formula & symmetry & case & lab value & method & result \\
\hline
SbAsTeS & P2$_{1}$/m & - & - & r2SCAN+rVV10 & density 5.35 g/cm³; energy above competing phases 51 meV/atom; cohesive energy 2.97 eV/atom; states at Fermi level 0.04 per eV per atom \\
Ti$_{3}$TaC$_{2}$N$_{2}$ & R-3m & - & - & DFT-PBE & density 7.69 g/cm³; energy above competing phases 11 meV/atom; cohesive energy 7.52 eV/atom; states at Fermi level 0.37 per eV per atom \\
WCoSi & Pnma & spin-unpolarized & - & DFT-r2SCAN & density 12.14 g/cm³; cohesive energy 6.09 eV/atom; states at Fermi level 0.51 per eV per atom \\
YTa2Ni9 & R-3m & - & - & DFT-r2SCAN & density 10.60 g/cm³; energy above competing phases 79 meV/atom; cohesive energy 5.42 eV/atom; states at Fermi level 0.72 per eV per atom \\
AlOF & Pmmn & - & - & r2SCAN+D4 & density 3.50 g/cm³; energy above competing phases 74 meV/atom \\
CeSi2 & P6/mmm & - & CeSi2 (I41/amd): density = 5.41 g/cm³ & DFT-r2SCAN & density 5.40 g/cm³; energy above competing phases -13 meV/atom; cohesive energy 5.11 eV/atom; states at Fermi level 0.85 per eV per atom \\
CdFeF$_{6}$ & C2 & - & - & r2SCAN+U & density 4.41 g/cm³; energy above competing phases 21 meV/atom \\
KFeS2 & C2/c & - & density = 2.563 g/cm³ & DFT-PBE & density 2.63 g/cm³; energy above competing phases -48 meV/atom; cohesive energy 3.84 eV/atom \\
Ag$_{4}$P$_{2}$O$_{7}$ & C2 & - & Ag4P2O7 (phase not stated): density = 5.306 g/cm³ (280.7 K) & DFT-r2SCAN & density 5.56 g/cm³; cohesive energy 4.30 eV/atom \\
trirutile LiTaWO$_{6}$ & - & - & - & DFT-r2SCAN & density 7.65 g/cm³; energy above competing phases -6 meV/atom; cohesive energy 6.51 eV/atom \\
LaGdPt & Pnma & - & - & DFT-r2SCAN & density 9.99 g/cm³; energy above competing phases 9 meV/atom; cohesive energy 5.46 eV/atom; states at Fermi level 0.85 per eV per atom \\
UFeSi$_{2}$ & Immm & - & - & DFT-r2SCAN & density 8.89 g/cm³; cohesive energy 5.23 eV/atom; states at Fermi level 0.57 per eV per atom \\
CuInCl$_{4}$ & P-42c & - & - & DFT-r2SCAN & density 3.32 g/cm³; cohesive energy 2.98 eV/atom \\
LiMn2F6 & C2 & - & - & r2SCAN+U & density 3.76 g/cm³; energy above competing phases 10 meV/atom \\
Na4Ni3F12 & R-3 & - & - & r2SCAN+U & density 3.65 g/cm³; energy above competing phases 29 meV/atom \\
Sm$_{3}$(BO$_{3}$)S$_{3}$ & P-1 & - & - & DFT-r2SCAN & density 5.77 g/cm³; energy above competing phases -9 meV/atom \\
KCuMnS$_{2}$ & Cccm & - & - & DFT-r2SCAN & density 3.62 g/cm³; cohesive energy 3.81 eV/atom \\
AlAcSnBr$_{8}$ & I-4 & - & - & optB86b-vdW & density 4.64 g/cm³; energy above competing phases 96 meV/atom \\
TmNi4In & F-43m & - & - & DFT-PBEsol & density 10.47 g/cm³; states at Fermi level 0.77 per eV per atom \\
KCd$_{4}$Tl & Cmcm & spin-unpolarized & - & DFT-r2SCAN & density 6.66 g/cm³; cohesive energy 1.28 eV/atom; states at Fermi level 0.41 per eV per atom \\
BiHgO$_{2}$I & P2$_{1}$/m & - & - & r2SCAN+D4 & density 8.02 g/cm³; energy above competing phases 21 meV/atom \\
BaPtGe$_{2}$P & I4mm & - & - & DFT-r2SCAN & density 8.12 g/cm³; cohesive energy 4.49 eV/atom; states at Fermi level 0.22 per eV per atom \\
Ti$_{15}$N$_{2}$ & P-1 & - & - & DFT-r2SCAN & density 4.63 g/cm³; energy above competing phases 26 meV/atom; cohesive energy 5.19 eV/atom; states at Fermi level 0.75 per eV per atom \\
NiCl2 & Pnnm & - & NiCl2 (hexagonal, R-3m): density = 3.55 g/cm³ (298 K) & r2SCAN+U & density 3.70 g/cm³; energy above competing phases 69 meV/atom \\